First-principles data

crystal & space group & method & result \\
\hline
CaMg5In6 & Immm & r2SCAN meta-GGA & perceptual lightness L* 90; a* 1; b* 0.00; C* 1 \\
Ac$_{3}$MnGa$_{2}$O$_{9}$ & No. 12 & r²SCAN+U & mean Bader effective charge Q$_{B}$ of Mn 1.82 e; mean Bader effective charge Q$_{B}$ of Ga 2.00 e; mean Bader effective charge Q$_{B}$ of Ac 2.29 e; mean Bader effective charge Q$_{B}$ of O -1.41 e \\
Zr8FeRh3 & C222 & r2SCAN meta-GGA & C11 140 GPa; C12 99.1 GPa; C13 103 GPa; C22 166 GPa; C23 122 GPa; C33 145 GPa \\
ScIn & No. 123 & r2SCAN meta-GGA & electric field gradient V$_{zz}$ at Sc 1.19 ×10²¹ V/m²; η of the EFG at Sc 0.00; Sc NQCC (absolute value) 6.33 MHz; highest nuclear quadrupole resonance frequency of scandium 1.36 MHz; electric field gradient V$_{zz}$ at In -13.5 ×10²¹ V/m²; η of the EFG at In 0.00 \\